Simulation summary

When Ti3O5 (space group Cmc21) is calculated with r²SCAN+U shifted to the HSE06 gap, the calculated absorption threshold measured from the band-gap energy is 0.24 eV, the lowest photon energy with direct absorption coefficient α_dir ≥ 10 μm⁻¹ is 1.94 eV, the direct optical absorption coefficient α at λ = 589 nm is 29 per μm and the ideal solar conversion efficiency of a 0.5 micron thick PV cell without phonon-assisted absorption is 24.7 %.